Simulation summary

Calculations on Fe₂Mn₂N (P4/mmm) with r²SCAN yield a maximum on-site magnetic moment of 3.08 μB, a magnetisation μ0M of 2.46 T, an abs((N_↑ − N_↓)/(N_↑ + N_↓)) at EF of 40 % and an energy of the lowest non-ferromagnetic order relative to the ferromagnetic state of 57 meV per magnetic atom.
With r²SCAN, we obtain for Ba₂Ni₃ (P-3m1) (remark: the magnetic order is undecided) a maximum on-site magnetic moment of 0.35 μB, a magnetisation μ0M of 0.04 T, an abs((N_↑ − N_↓)/(N_↑ + N_↓)) at EF of 42 % and an energy of the lowest non-ferromagnetic order relative to the ferromagnetic state of 0.0 meV per magnetic atom.
Calculations on SbTa₂Ti₃ (P-3m1) with r²SCAN yield a maximum on-site magnetic moment of 0.99 μB, a magnetisation μ0M of 0.00 T and an abs((N_↑ − N_↓)/(N_↑ + N_↓)) at EF of 0.0 %.
With r²SCAN, we obtain for O3-type sodium thiochromite (remark: the magnetic order is undecided) a maximum on-site magnetic moment of 2.82 μB, a magnetisation μ0M of 0.49 T and an energy of the lowest non-ferromagnetic order relative to the ferromagnetic state of 0.0 meV per magnetic atom. Measurements on it find an ordered moment of 2.48 μB (for Cr, powder neutron diffraction).
Calculations on CsMnBr4 (P4/mbm) with r2SCAN+U+rVV10 yield a maximum on-site magnetic moment of 4.04 μB, a magnetisation μ0M of 0.00 T and an energy of the lowest non-ferromagnetic order relative to the ferromagnetic state of -8 meV per magnetic atom.
Calculations on Li₃O₄U (I4/mmm) with r²SCAN yield a maximum on-site magnetic moment of 0.83 μB, a magnetisation μ0M of 0.00 T and an energy of the lowest non-ferromagnetic order relative to the ferromagnetic state of -5 meV per magnetic atom.
Calculations on LiUSiO5 (Cc) with HSE06 yield a maximum on-site magnetic moment of 0.87 μB, a magnetisation μ0M of 0.00 T and an energy of the lowest non-ferromagnetic order relative to the ferromagnetic state of -2 meV per magnetic atom.
With r²SCAN, we obtain for GdFe3B2 (P6/mmm) a maximum on-site magnetic moment of 7.31 μB, a magnetisation μ0M of 0.35 T, an abs((N_↑ − N_↓)/(N_↑ + N_↓)) at EF of 55 % and an energy of the lowest non-ferromagnetic order relative to the ferromagnetic state of -104 meV per magnetic atom.